DFT results

1. the reaction Si2H6* → SiH3SiH2* + H* on Co/Si-terminated CoSi(100) precovered with 8.5 Cl per nm², 1.17 nm² cell: rev-vdW-DF2 (remark: not checked against measurements; the surface itself rearranges; it may split as it lands; the layer rearranges into a higher form than its reference, and a lower one may exist) reaction energy (each species adsorbed separately) 0.56 eV